Computed values

Formula; Symmetry; Case; Method; Remark; Result
Ti2SnO6 (10-10) surface; #162; 13.0 Å thick layer; optPBE-vdW; -; EA 5.08 eV
Co3CuAl2; P4mm; (110) surface, 3.9 Å film; PBEsol; -; net magnetization 0.65 μB per atom
Ti2AlO; #194; neutral antisite Ti on the Al sublattice (Ti_Al), 32-site supercell; PBEsol+DMFT; -; "max. long-lived d moment (PM state) 0.165 μB; max. d-shell μ_inst 1.647 μB"
Ca2Pd4AlGe3; P-4m2; neutral Pd vacancy (site 3 of 3), 30-atom cell, from the pure elements; rev-vdW-DF2; doubtful: it includes the strain energy of another functional's geometry; E_f 1.49 eV
In2GaBAs4; #6; N incorporated on the As sublattice (N_As) (site 7 of 8), 1 of 16 replaced; r2SCAN; -; computed occupied-unoccupied gap 0.000 eV
Pd3Bi2S2; #199; neutral antisite S on the Pd sublattice (S_Pd), 28-atom simulation cell, with respect to the elemental phases; r2SCAN; -; E_f 1.91 eV
TlCrF6; #148; neutral F vacancy (V_F), 32-site supercell; PBEsol+DMFT; -; "max. long-lived d moment (PM state) 2.952 μB; max. d-shell μ_inst 3.044 μB"
SrCoNiP2 (100) surface; #119; 3.8 Å thick layer; PBEsol; -; specific surface energy 1.18 J m-2
RhCoAl2 (110) surface; #225; 4.1 Å thick layer; WC; -; computed energy gap 0.00 eV
HgAl3GaSb4Te; #6; -; HSE06; -; volume 30.3 Å^3/atom
Ti2TaW2Mo4 (001) surface; #12; 13.4 Å thick layer; r2SCAN+rVV10+SOC; doubtful: it includes the strain energy of another functional's geometry; specific surface energy 3.00 J m-2
Sr5Bi2O2; #123; -; LDA; doubtful: it includes the strain energy of another functional's geometry; formation energy -1.89 eV/atom
SnZnGe2O6; R3; neutral F interstitial, 40-atom cell; PBEsol; -; electronic DOS in a window of about ±0.4 eV centered on the Fermi energy 0.049 states/eV per atom
CsCl-type ruthenium aluminide; -; Rh incorporated on the Ru sublattice (Rh_Ru), 1 of 16 replaced; HISS; -; electronic DOS in a window of about ±0.4 eV centered on the Fermi energy 0.492 states/eV per atom
CsAgTeCl6; #149; -; PBEsol; -; formation energy -0.96 eV/atom
MgWRh6; #123; -; HSE06; -; electronic DOS in a window of about ±0.4 eV centered on the Fermi energy 0.517 states/eV per atom